First-principles data

crystal & method & remark & vacancy-mediated migration barrier of substitutional Mg on Al sites along [1-10], as an Mg–vacancy pair [eV] & vacancy-mediated migration barrier of substitutional Mg on Al sites along [33-2], as an Mg–vacancy pair [eV] \\
\hline
Mg grain-boundary diffusion in the Σ = 11 (113)[1-10] symmetric tilt GB of FCC Al & GGA-PBEsol & the same calculation in r2SCAN missed its lab check & 0.49 & 0.89 \\